Hf6NiGa2 (P-62m) by r²SCAN => λ_dip (reflectance) 700 nm, reflectance at the local minimum of the reflection spectrum 49 %
C12OBr10 (P-1) by r2SCAN+rVV10 => Vzz at the O nucleus 18.9 ×10²¹ V/m², EFG asymmetry parameter η at the O site 0.73, absolute value of eQV_zz/h at the oxygen nucleus 11.7 MHz, highest NQR transition frequency for O 3.25 MHz
Cu3As (Pmmn) by r²SCAN => reflectivity for light of wavelength 450 nm 58 %, reflectivity for light of wavelength 550 nm 62 %, reflectivity for light of wavelength 633 nm 61 %, reflectivity for light of wavelength 650 nm 60 %
Ba3Si23 (Pm-3n) by r²SCAN (remark: metallic, and in good metals electrons carry most of the heat) => Pugh ratio (K/G) 1.59, longitudinal elastic wave velocity (vl) 6.91 km/s, shear wave velocity 4.04 km/s, mean sound velocity vm 4.48 km/s, characteristic Debye temperature Θ 485 K, minimum lattice contribution to the thermal conductivity 1.1 W/(m·K)
Ba2InGe2 (P4/mbm) by r²SCAN => intraband plasma frequency 2.62 eV, Fermi-surface rms average of vF 3.86 ×10⁵ m/s, bulk resistivity × electron mean free path 30.6 ×10⁻¹⁶ Ω m², ωp,min 2.16 eV, largest principal plasma frequency 2.83 eV, product of bulk resistivity and mean free path (ρ0λ) along the optimal axis 27.9 ×10⁻¹⁶ Ω m²
TaNbMnB4 (Imm2) by r²SCAN => shear modulus G 204 GPa, Young's modulus 486 GPa, Poisson's ratio (μ) 0.19, crystallographic density Dx 9.08 g cm⁻³, bulk modulus 265 GPa, universal anisotropy factor AU 0.12
P2N7H12Cl (P-1) by HSE => theoretical bandgap 6.36 eV
Bi3In5O12 (Ia-3d) by r²SCAN => Bader volume averaged over Bi sites 17.5 Å³, Bader volume averaged over In sites 13.7 Å³, Bader volume averaged over O sites 14.1 Å³